Computed values

[HSE06] zircon-type hafnium silicate, N substitutional on O, each chemical potential set to the energy per atom of the pure element (remark: an unsure finite-size correction; not checked against measurements): formation energy with Fermi level at valence band top (charge +5) = -1.04 eV
[r²SCAN with HSE06 band edges] MgZnO2 [Pmc21, No. 26], Co at an interstitial site, ordered alloy, under the most favorable growth conditions for the defect, Δμ_Co = 0 eV relative to the elemental phase (remark: a lower state may be missing; not checked against measurements): formation energy with Fermi level at valence band top (charge +1) = 0.58 eV, formation energy with Fermi level at valence band top (charge 0) = 4.32 eV
[HSE06] cubic SrTiO3 [Pm-3m], Ga on Ti's site, with the pure elements as reservoirs (remark: a hybrid suits this metal reservoir poorly; not checked against measurements): formation energy with Fermi level at valence band top (charge +1) = 5.56 eV
[r²SCAN+rVV10 with HSE06 band edges] zinc-blende gallium antimonide, Pd at an interstitial site, best-case growth conditions for incorporation, μ_Pd = -0.97 eV with the elemental standard state as zero (remark: an unsure finite-size correction; a lower state may be missing; not checked against measurements): formation energy with Fermi level at valence band top (charge +2) = 1.83 eV, formation energy with Fermi level at valence band top (charge 0) = 1.56 eV, formation energy with Fermi level in mid gap = 1.56 eV
[r²SCAN with HSE06 band edges] tetragonal hafnium oxide, Co at an interstitial site, best-case growth conditions for incorporation, μ_Co = 0 eV with the elemental standard state as zero (remark: a lower state may be missing; an unsure finite-size correction; not checked against measurements): formation energy with Fermi level at valence band top (charge +7) = -12.07 eV
[HSE06] Ga3AlP4 [P-43m], Ca on Al's site, an ordered alloy, with the pure elements as reservoirs (remark: not converged with the cell's size; not checked against measurements): formation energy with Fermi level at valence band top (charge 0) = 2.22 eV
[r²SCAN with HSE06 band edges] cubic Sc2O3 [Ia-3], Re on Sc's site, on the 8a site with 6 O neighbours at a mean 2.12 Å, in the growth that favours it most, with chemical potentials relative to the elements of 0 eV for Re and -5.96 eV for Sc (remark: not checked against measurements): formation energy with Fermi level at valence band top (charge +3) = -6.32 eV, formation energy with Fermi level at valence band top (charge +2) = -4.59 eV, formation energy with Fermi level at valence band top (charge +1) = -2.36 eV, formation energy with Fermi level at valence band top (charge 0) = 1.87 eV, formation energy with Fermi level at valence band top (charge -1) = 6.89 eV, formation energy with Fermi level at valence band top (charge -2) = 12.02 eV
[r²SCAN with HSE06 band edges] MgZn3Se4 [P-43m, No. 215], Te substitutional on Se, alloy with ordered site occupancies, growth conditions best suited to forming the defect, μ_Te − μ_Te(elemental) = 0 eV, μ_Se − μ_Se(elemental) = -0.56 eV (remark: the defect may not keep this charge in a larger cell; not checked against measurements): formation energy with Fermi level at valence band top (charge +1) = 0.59 eV